Calculated properties

4H-silicon carbide [P63mc], O replacing C next to S replacing C, 4H polytype, charge +1, spin 1/2, on the hexagonal site of C and the hexagonal site of C, about C1 symmetry, nucleus: S with 4 Si at 2.15 to 2.48 Å, part of the defect, 3.61 Å from the atom with the most spin
functional: HSE06
remark: probably depends on the cell's size; sensitive to the k-mesh
quadrupole coupling eQVzz/h of ³³S: 8.72 MHz
field-gradient asymmetry η: 0.17
net spin on the atom (in its Voronoi cell): 0.028 electrons
net s spin on the atom (in its PAW sphere): 0.001 electrons
net p spin on the atom (in its PAW sphere): 0.005 electrons
net d spin on the atom (in its PAW sphere): 0.006 electrons